DFT results

PdCu4Zn5 (space group P4/mmm, tetragonal) was studied in MACE-MPA-0 (machine-learned potential), where its elastic stiffness c44 equals 77.84 GPa and its Poisson's ratio from the Hill-averaged bulk and shear moduli equals 0.364.
Within EAM (force field), Ti2Ni3Cu (space group P-3m1) is found to have an elastic stiffness c44 of 27.36 GPa, a Poisson's ratio from the Hill-averaged bulk and shear moduli of 0.394, a longitudinal wave velocity of the polycrystalline aggregate of 4.770 km/s, a transverse sound velocity vt of the polycrystalline aggregate of 1.993 km/s and a Debye temperature (elastic) of 282.3 K.
Within EAM (force field), Pd4Ni4Pt (space group I4/mmm, tetragonal) is found to have an elastic stiffness c44 of 83.18 GPa, a highest Γ-point phonon frequency of the simulation cell of 223.4 1/cm, a mixing enthalpy with respect to I4/mmm Pd4Ni5 and I4/mmm Pd4Pt5 of -26.74 meV/atom, a Poisson's ratio from the Hill-averaged bulk and shear moduli of 0.362, a longitudinal wave velocity of the polycrystalline aggregate of 4.498 km/s and a transverse sound velocity vt of the polycrystalline aggregate of 2.092 km/s.
LiSrBi (space group P4/nmm, tetragonal) was studied in HSE12, where its elastic stiffness c44 equals 25.24 GPa, its Poisson's ratio from the Hill-averaged bulk and shear moduli equals 0.207, its longitudinal wave velocity of the polycrystalline aggregate equals 3.315 km/s, its transverse sound velocity vt of the polycrystalline aggregate equals 2.015 km/s and its Debye temperature (elastic) equals 215.2 K.
Within PET-OMat-S (machine-learned potential), Na4In3RhSe8 (space group R-3m, rhombohedral) is found to have an elastic stiffness c44 of 17.95 GPa, a highest Γ-point phonon frequency of the simulation cell of 208.5 1/cm, a mixing enthalpy with respect to R-3m NaRhSe2 and R-3m NaInSe2 of 13.11 meV/atom, a Poisson's ratio from the Hill-averaged bulk and shear moduli of 0.269, a longitudinal wave velocity of the polycrystalline aggregate of 3.709 km/s and a transverse sound velocity vt of the polycrystalline aggregate of 2.086 km/s.
Within SevenNet-l3i5 (machine-learned potential), Ba3SrNb2O9 (space group P-3m1, trigonal) is found to have an elastic stiffness c44 of 50.09 GPa, a Poisson's ratio from the Hill-averaged bulk and shear moduli of 0.268, a longitudinal wave velocity of the polycrystalline aggregate of 5.278 km/s, a transverse sound velocity vt of the polycrystalline aggregate of 2.972 km/s and a Debye temperature (elastic) of 387.4 K.
ZrCr2Al4 (space group I4/mmm) was studied in SevenNet-l3i5 (machine-learned potential), where its elastic stiffness c44 equals 43.24 GPa, its Poisson's ratio from the Hill-averaged bulk and shear moduli equals 0.308, its longitudinal wave velocity of the polycrystalline aggregate equals 6.576 km/s, its transverse sound velocity vt of the polycrystalline aggregate equals 3.462 km/s and its Debye temperature (elastic) equals 466.7 K.
Within MACE-MPA-0 (machine-learned potential), KAgReBr6 (space group P312, trigonal) is found to have an elastic stiffness c44 of 3.54 GPa, a highest Γ-point phonon frequency of the simulation cell of 192.5 1/cm, a Poisson's ratio from the Hill-averaged bulk and shear moduli of 0.366, a longitudinal wave velocity of the polycrystalline aggregate of 1.930 km/s, a transverse sound velocity vt of the polycrystalline aggregate of 0.888 km/s and a Debye temperature (elastic) of 90.60 K.
In5P3As2 (space group R-3m) was studied in SevenNet-0 (machine-learned potential), where its elastic stiffness c44 equals 41.04 GPa, its Poisson's ratio from the Hill-averaged bulk and shear moduli equals 0.289, its longitudinal wave velocity of the polycrystalline aggregate equals 4.468 km/s, its transverse sound velocity vt of the polycrystalline aggregate equals 2.435 km/s and its Debye temperature (elastic) equals 288.2 K.
Within MACE-MPA-0 (machine-learned potential), TiNbMo2N4 (space group P-6m2, hexagonal) is found to have an elastic stiffness c44 of 124.9 GPa, a Poisson's ratio from the Hill-averaged bulk and shear moduli of 0.302, a longitudinal wave velocity of the polycrystalline aggregate of 8.515 km/s, a transverse sound velocity vt of the polycrystalline aggregate of 4.534 km/s and a Debye temperature (elastic) of 695.0 K.
Fe8Al3 (space group R-3m) was studied in SevenNet-l3i5 (machine-learned potential), where its elastic stiffness c44 equals 49.01 GPa, its Poisson's ratio from the Hill-averaged bulk and shear moduli equals 0.345, its longitudinal wave velocity of the polycrystalline aggregate equals 5.690 km/s, its transverse sound velocity vt of the polycrystalline aggregate equals 2.764 km/s and its Debye temperature (elastic) equals 403.7 K.
HgZn4STe4 (space group R3m, rhombohedral) was studied in PBEsol, where its elastic stiffness c44 equals 19.05 GPa, its Poisson's ratio from the Hill-averaged bulk and shear moduli equals 0.319, its longitudinal wave velocity of the polycrystalline aggregate equals 3.582 km/s, its transverse sound velocity vt of the polycrystalline aggregate equals 1.848 km/s and its Debye temperature (elastic) equals 204.5 K.
Y2Pd2Ga (space group P4/mbm, tetragonal) was studied in PET-OMAD-S (machine-learned potential), where its elastic stiffness c44 equals 43.81 GPa, its Poisson's ratio from the Hill-averaged bulk and shear moduli equals 0.332, its longitudinal wave velocity of the polycrystalline aggregate equals 4.255 km/s, its transverse sound velocity vt of the polycrystalline aggregate equals 2.135 km/s and its Debye temperature (elastic) equals 261.4 K.
LaNbSi3 (space group P63/mmc, hexagonal) was studied in PET-MAD-S 1.6 (machine-learned potential), where its elastic stiffness c44 equals 62.83 GPa, its Poisson's ratio from the Hill-averaged bulk and shear moduli equals 0.221, its longitudinal wave velocity of the polycrystalline aggregate equals 6.171 km/s, its transverse sound velocity vt of the polycrystalline aggregate equals 3.692 km/s and its Debye temperature (elastic) equals 452.3 K.
Within EAM (force field), Ti2Ni2CuAl5 (space group P4/mbm, tetragonal) is found to have an elastic stiffness c44 of 31.17 GPa, a Poisson's ratio from the Hill-averaged bulk and shear moduli of 0.392, a longitudinal wave velocity of the polycrystalline aggregate of 4.994 km/s, a transverse sound velocity vt of the polycrystalline aggregate of 2.104 km/s and a Debye temperature (elastic) of 281.5 K.
Within PET-OMat-S (machine-learned potential), CaPb4TeSe4 (space group I4/m, tetragonal) is found to have an elastic stiffness c44 of 12.94 GPa, a highest Γ-point phonon frequency of the simulation cell of 189.7 1/cm, a mixing enthalpy with respect to I4/m CaPb4Te5 and I4/m CaPb4Se5 of 13.25 meV/atom, a Poisson's ratio from the Hill-averaged bulk and shear moduli of 0.281, a longitudinal wave velocity of the polycrystalline aggregate of 3.219 km/s and a transverse sound velocity vt of the polycrystalline aggregate of 1.777 km/s.